DFT results

clean (110) surface of tungsten, tetrakis(dimethylamido)hafnium adsorbed on a full inhibitor layer of FC6H4NH2 (bound by FC6H4NH2 → C6H5NF* + ½ H2; 2.7 per nm²), less one molecule per cell,, in-plane cell area 1.48 nm²
functional: transition-state theory on optB88-vdW//r²SCAN+rVV10
remark: not checked against measurements; with estimated vibrations
Arrhenius desorption activation energy of the intact molecule at 250 °C: 1.27 eV
log10 of the rate constant for non-dissociative desorption in s⁻¹ at 150 °C: 8.5
log10 of the rate constant for non-dissociative desorption in s⁻¹ at 250 °C: 11.4

amorphous HfO₂ with 6.7 OH per 100 Å² of surface, reaction HfCl4 → HfCl3* + Cl* at a full inhibitor layer of HCOOH (bound by HCOOH + OH* → CHO2* + H2O; 6.7 per nm²), in-plane cell area 1.19 nm²
functional: rev-vdW-DF2//r²SCAN+rVV10
remark: not checked against measurements; from a constrained structure, not a true saddle; one patch of a glass that a learned potential made; other bonds change too
ETS relative to the separated reactants: 0.99 eV
ΔE‡ (from the adsorbed state): 2.02 eV
change in transition-state energy due to the inhibitor (inhibited − uninhibited, most favorable site on each): 2.75 eV